compound; space group; functional; result
tetragonal strontium lanthanum gallate (SrLaGaO4); I4mm, no. 107; DFT-HSE06; "calculated least direct gap 5.03 eV; calculated band gap with spin-orbit coupling 4.75 eV"
monoclinic C20H22N2O10S2Zn; C2/m, no. 12; r2SCAN+rVV10; "electrons per atom (filled shells, C 2p) 2.8; band centre from the valence band top (filled shells, C 2p) -4.78 eV; electrons per atom (filled shells, O 2p) 5.0; band centre from the valence band top (filled shells, O 2p) -3.63 eV; electrons per atom (filled shells, S 3p) 1.5; band centre from the valence band top (filled shells, S 3p) -6.86 eV"
tetragonal Zr4RuBi2; I4/mcm, no. 140; DFT-r2SCAN; "magnetisation 0.063 T; spin polarisation at Fermi level -51 %"
C10H16MnO9S; P21; r2SCAN+rVV10; "bulk over shear modulus 3.30; longitudinal sound speed 4.00 km/s; transverse sound speed 1.86 km/s; mean sound speed 2.09 km/s; Debye temperature 299 K; minimum lattice thermal conductivity 0.99 W/(m K)"
monoclinic C2H6O6Zn; P2_1/c, no. 14; r2SCAN+rVV10; "gap slope with pressure -5.1 meV/GPa; calculated gap slope with log volume 0.16 eV; hydrostatic bulk modulus 30.8 GPa"
monoclinic C12H18BaN8O10; C2, no. 5; r2SCAN+rVV10; "electrons per atom (filled shells, Ba 5p) 6.0; band centre from the valence band top (filled shells, Ba 5p) -10.82 eV; electrons per atom (filled shells, C 2p) 2.6; band centre from the valence band top (filled shells, C 2p) -5.49 eV; electrons per atom (filled shells, O 2p) 4.6; band centre from the valence band top (filled shells, O 2p) -3.53 eV"
La5RuSn3; P63/mcm; DFT-r2SCAN; "mean Bader basin volume (La) 25.7 Å³; mean Bader basin volume (Ru) 27.8 Å³; mean Bader basin volume (Sn) 43.1 Å³"
Ca2Ir2Zn3In; Cm; DFT-r2SCAN; volume 19.9 Å³ per atom